Calculated properties

With r2SCAN+DMFT at 600 K with a fixed double counting, we obtain for Co$_5$Mn [P-3m1, #164] (double counting: fixed, bands: r2scan, kelvin: 600, wavelength: 5000) a band gap in the paramagnetic state (DMFT optics) of 0.0 eV, a 5000 nm optical reflectivity within DMFT of 89 %, an optical absorption coefficient α at λ = 5000 nm (DMFT) of 40.9 per μm, a conductivity spectral weight from 0 to 0.5 eV in DMFT, normalised to its band-theory value of 64 %, a solar absorptance α$_s$ of a planar surface (DMFT) of 29.2 % and a daylight transmittance of a 10 nm film of the metal from dynamical mean-field theory of 21 %.

Calculations on GaFe$_3$Si$_2$ [P-3m1, #164] (j: 1.5, double counting: fixed, bands: r2scan, kelvin: 600, wavelength: 5000) with r2SCAN+DMFT at 600 K with J = 1.5 eV and a fixed double counting yield a band gap in the paramagnetic state (DMFT optics) of 0.0 eV, a 5000 nm optical reflectivity within DMFT of 94 %, an optical absorption coefficient α at λ = 5000 nm (DMFT) of 37.2 per μm, a conductivity spectral weight from 0 to 0.5 eV in DMFT, normalised to its band-theory value of 75 %, a solar absorptance α$_s$ of the smooth metallic surface (DMFT) of 48.4 % and a daylight transmittance of a 10 nm film of the metal from dynamical mean-field theory of 32 %.

Calculations on ErMn2Si2 [I4/mmm] with r2SCAN+DMFT at 600 K with a fixed double counting (remark: 4f levels left out) yield a band gap in the paramagnetic state (DMFT optics) of 0.0 eV, a conductivity spectral weight from 0 to 0.5 eV in DMFT, normalised to its band-theory value of 57 %, a 5000 nm optical reflectivity within DMFT of 79 % and a solar absorptance α$_s$ of a planar surface (DMFT) of 47.2 %.

With r2SCAN+DMFT at 600 K with J = 1.3 eV and a fixed double counting, we obtain for GaCo$_6$Mn$_5$ [Cmmm, #65] (j: 1.3, double counting: fixed, bands: r2scan, kelvin: 600, wavelength: 5000) a band gap in the paramagnetic state (DMFT optics) of 0.0 eV, a 5000 nm optical reflectivity within DMFT of 82 %, an optical absorption coefficient α at λ = 5000 nm (DMFT) of 25.3 per μm, a conductivity spectral weight from 0 to 0.5 eV in DMFT, normalised to its band-theory value of 37 %, a solar absorptance α$_s$ of the smooth metallic surface (DMFT) of 37.7 % and a daylight transmittance of a 10 nm film of the metal from dynamical mean-field theory of 16 %.